Calculated properties

* non-crystalline In-Ga oxide of metal composition In:Ga = 1:1, O atom (bonded to 3 In; 3.44 Å from the defect) at an O vacancy (charge 0; the missing O was bonded to 1 In and 2 Ga; nearest metals In at 1.3 Å, Ga at 1.6 Å, In at 3.5 Å, Ga at 3.5 Å and Ga at 3.5 Å): LAK on r²SCAN geometries (remark: such values missed their lab check; a learned potential made the glass; includes a lasting rearrangement of the glass) ¹⁷O QCC (C_Q) 4.72 MHz
* amorphous Ga-Zn oxide (Ga:Zn = 5:1), O atom (bonded to 2 Ga and 1 Zn at 1.85 to 1.99 Å), defect-free, quenched sample 3: r²SCAN with semicore states (remark: such values missed their lab check; a learned potential made the glass) ¹⁷O QCC (C_Q) 5.04 MHz
* non-crystalline Ga-Zn oxide of metal composition Ga:Zn = 1:2, O atom (bonded to 4 Zn; 3.63 Å from the defect) at an O vacancy (charge +2; the missing O was bonded to 1 Ga and 3 Zn; nearest metals Zn at 2.5 Å, Zn at 2.7 Å, Zn at 2.8 Å, Zn at 2.9 Å and Ga at 3.0 Å): r2SCAN meta-GGA (remark: such values missed their lab check; a learned potential made the glass; includes a lasting rearrangement of the glass) ¹⁷O QCC (C_Q) 1.66 MHz, ηQ 0.63
* amorphous In-Ga-Zn oxide (In:Ga:Zn = 1:4:1), O atom (neighbours Ga at 1.81 Å (which has 4 O), Zn at 1.99 Å (4 O), In at 2.26 Å (5 O); 2.53 Å from the defect) at an O vacancy holding two H (charge 0; as two H on metals; the missing O was bonded to 1 In, 1 Ga and 1 Zn; nearest metals Zn at 2.1 Å, Ga at 2.2 Å, In at 2.6 Å, Ga at 2.8 Å and Zn at 3.1 Å): r2SCAN meta-GGA (remark: such values missed their lab check; a learned potential made the glass) ¹⁷O QCC (C_Q) 3.86 MHz, ηQ 0.53
* non-crystalline In-Ga oxide of metal composition In:Ga = 1:2, O atom (neighbours Ga at 1.85 Å (which has 4 O), Ga at 1.93 Å (5 O), Ga at 1.93 Å (5 O); 3.09 Å from the defect) at an O vacancy (charge 0; the missing O was bonded to 3 Ga; nearest metals Ga at 1.6 Å, Ga at 1.7 Å, Ga at 2.3 Å, Ga at 2.9 Å and Ga at 3.1 Å): LAK on r²SCAN geometries (remark: such values missed their lab check; a learned potential made the glass) ¹⁷O QCC (C_Q) 4.96 MHz, ηQ 0.84
* low-density a-InGaZnO4 model with ρ = 4.75 g·cm⁻³, O atom (bonded to 3 In; 3.38 Å from the defect) at an O vacancy with one H 3.0 Å away (charge -1; as H on metal; the missing O was bonded to 2 In and 1 Zn; the metals nearest to the vacant site are In at 1.4 Å, In at 2.4 Å, Zn at 2.6 Å, Ga at 3.1 Å and In at 3.7 Å): r2SCAN meta-GGA (remark: such values missed their lab check; a learned potential made the glass; metals trap two of the electrons, and in HSE06 such forms are almost never as stable as charge +1) ¹⁷O QCC (C_Q) 5.79 MHz, ηQ 0.71
* In-Ga-Zn oxide (amorphous, 3:1:1 metal atomic ratio), O atom (bonded to 2 In and 1 Ga at 1.94 to 2.12 Å), defect-free, quenched sample 7: LAK on r²SCAN geometries (remark: such values missed their lab check; a learned potential made the glass) ¹⁷O QCC (C_Q) 3.63 MHz
* amorphous In-Ga-Zn oxide (In:Ga:Zn = 3:2:1), O atom (bonded to 3 In and 1 Ga; 3.06 Å from the defect) at an O vacancy holding one H (charge +1; as H on metal; the missing O was bonded to 1 In, 1 Ga and 2 Zn; nearest metals In at 2.0 Å, Zn at 2.1 Å, Zn at 2.3 Å, Ga at 2.5 Å and In at 3.6 Å): LAK on r²SCAN geometries (remark: such values missed their lab check; a learned potential made the glass; includes a lasting rearrangement of the glass) ¹⁷O QCC (C_Q) 2.86 MHz
* In-Ga-Zn oxide (amorphous, 4:1:1 metal atomic ratio), O atom (bonded to 2 In and 2 Ga at 1.83 to 2.45 Å), defect-free, quenched sample 6: LAK on r²SCAN geometries (remark: such values missed their lab check; a learned potential made the glass) ¹⁷O QCC (C_Q) -3.37 MHz
* non-crystalline In-Ga oxide of metal composition In:Ga = 2:1, O atom (bonded to 3 In; 2.56 Å from the defect) at an O vacancy holding one H (charge +1; as H on metal; the missing O was bonded to 4 In; nearest metals In at 2.0 Å, In at 2.2 Å, In at 2.3 Å, In at 2.6 Å and In at 3.6 Å): LAK on r²SCAN geometries (remark: such values missed their lab check; a learned potential made the glass) ¹⁷O QCC (C_Q) 5.18 MHz
* non-crystalline In-Ga oxide of metal composition In:Ga = 1:5, O atom (bonded to 3 Ga; 2.87 Å from the defect) at interstitial H (charge -1; as H on metal; nearest metals Ga at 1.6 Å, Ga at 2.3 Å, Ga at 2.4 Å, Ga at 2.9 Å and In at 3.2 Å): LAK on r²SCAN geometries (remark: such values missed their lab check; a learned potential made the glass; usually not the lowest form at this charge) ¹⁷O QCC (C_Q) 5.95 MHz
* amorphous Ga2O3, O atom (bonded to 3 Ga; 1.91 Å from the defect) at interstitial H (charge +1; as a hydroxyl; nearest metals Ga at 2.5 Å, Ga at 2.5 Å, Ga at 2.6 Å, Ga at 2.8 Å and Ga at 2.8 Å): LAK on r²SCAN geometries (remark: such values missed their lab check; a learned potential made the glass) ¹⁷O QCC (C_Q) 5.04 MHz